## alpha-AlF3, Co substitutional on Al (Co_Al)
DFT (r2SCAN) results
nearest-neighbour Co–F distance, charge state -1: 1.98 Å
off-centre displacement of the Co atom at charge -1: 0.00 Å